Computed values

WCo₂Ni [I-4m2]; PBEsol; calculated bandgap energy 0.0 eV
RbCdInI₄Br₂ [C2], (001)-plane biaxial strain: +1.5%; r2SCAN; calculated E_g^dir 2.455 eV
Sc₅SiSe₄S [C2/m]; revTPSS; density of states within about 0.4 eV of the Fermi energy 0.240 states/eV per atom
C₇Br₉N [Fdd2]; HSE06+D3(BJ); calculated bandgap energy 4.0 eV